Calculated properties

Formula, Space group, System, Method, Remark, Si-29 contact hyperfine constant [MHz], A_dip(²⁹Si) (A∥ = A_iso + 2A_dip) [MHz]
diamond cubic Si, Fd-3m, "vacancy of Si next to interstitial O, charge +1, spin 1/2, about C2v symmetry, nucleus: Si with 4 Si at 2.36 Å, 5.74 Å from the atom with the most spin, mean of 4 alike", HSE06, the isotropic part lacks core polarization, -11.9, -1.38